Q: What does r2SCAN give for inverse spinel Mg2SnO4 [Imma]?
A: The Fröhlich coupling constant α for electrons is 1.41, the polaron binding energy E_pol (electron) is 114 meV, the polaron-renormalized electron effective mass is 0.43 m_e and the effective longitudinal optical phonon frequency is 79 meV.